compound & system & method & remark & result \\
\hline
a 4-atom Rh cluster on monolayer MoS2 & lowest form found, unreacted with the surface & rev-vdW-DF2 & the same calculation in r2SCAN+rVV10 missed its lab check; rests on an intact structure that is metastable against reacting with the surface & energy to remove one atom from the cluster as an isolated adatom 1.11 eV \\
Rh_5 on Si(111) terminated with 1 ML CH₃, counted as one CH₃ per top Si atom & lowest form found, unreacted with the surface & rev-vdW-DF2 & the same calculation in r2SCAN+rVV10 missed its lab check; may include a change of the surface itself; an atom lies within the surface; includes the cost of raising sunken adatoms to the surface; rests on an intact structure that is metastable against reacting with the surface & energy to remove one atom from the cluster as an isolated adatom -0.01 eV \\
a 5-atom Pt cluster on TiN(111), with a full layer of O in the places of the next N & lowest form found, unreacted with the surface & r²SCAN+rVV10 & this method missed its lab check; a larger cell may hold a lower, longer shape; rests on an intact structure that is metastable against reacting with the surface; an idealized termination & energy to remove one atom from the cluster as an isolated adatom 2.14 eV \\
Mo_4 on clean NiAl(110) & lowest form found, unreacted with the surface & r²SCAN+rVV10 & this method missed its lab check; rests on an intact structure that is metastable against reacting with the surface & energy to remove one atom from the cluster as an isolated adatom 2.37 eV \\
a 4-atom Al cluster on α-cristobalite SiO2(101) with 4.9 single silanols per nm² & lowest form found, unreacted with the surface & rev-vdW-DF2 & the same calculation in r2SCAN+rVV10 missed its lab check; may include a change of the surface itself; rests on an intact structure that is metastable against reacting with the surface & energy to remove one atom from the cluster as an isolated adatom 1.54 eV \\
a 4-atom Mo cluster on β-Si3N4(10-10) with 4.5 NH2 and 4.5 NH per nm² & lowest form found, unreacted with the surface & rev-vdW-DF2 & the same calculation in r2SCAN+rVV10 missed its lab check; may include a change of the surface itself; rests on an intact structure that is metastable against reacting with the surface; the program warned about an electronic state & energy to remove one atom from the cluster as an isolated adatom 4.45 eV \\
cluster of 6 Au atoms on graphene & lowest form found, unreacted with the surface & r²SCAN+rVV10 & this method missed its lab check; a larger cell may hold a lower, longer shape & energy to remove one atom from the cluster as an isolated adatom 3.10 eV \\
5-atom Bi nucleus on a W(110) substrate & lowest form found, unreacted with the surface & RPBE & the same calculation in r2SCAN+rVV10 missed its lab check; a larger cell may hold a lower, longer shape & energy to remove one atom from the cluster as an isolated adatom 0.00 eV \\
Ni_6 on hydroxylated α-Al₂O₃(0001) (15.3 bridging OH nm⁻²) & lowest form found, unreacted with the surface & r²SCAN+rVV10 & this method missed its lab check; may include a change of the surface itself; the flat form isn't level & energy to remove one atom from the cluster as an isolated adatom 2.04 eV \\
3-atom Al nucleus on a Ru(0001) substrate & lowest form found, unreacted with the surface & r²SCAN+rVV10 & this method missed its lab check; the program warned about an electronic state & energy to remove one atom from the cluster as an isolated adatom 0.50 eV \\
4-atom molybdenum cluster on the bare (001) face of β-Mo₂N & lowest form found, unreacted with the surface & RPBE & the same calculation in r2SCAN+rVV10 missed its lab check; rests on an intact structure that is metastable against reacting with the surface & energy to remove one atom from the cluster as an isolated adatom 1.72 eV; binding energy relative to separate adsorbed clusters of 2 and 2 atoms (positive if bound) 1.96 eV \\
Rh_5/θ-TaN(0001) with 1 ML NH occupying the next N sites & lowest form found, unreacted with the surface & PBEsol & the same calculation in r2SCAN+rVV10 missed its lab check; rests on an intact structure that is metastable against reacting with the surface; an idealized termination & energy to remove one atom from the cluster as an isolated adatom 2.41 eV; binding energy relative to separate adsorbed clusters of 3 and 2 atoms (positive if bound) 3.77 eV \\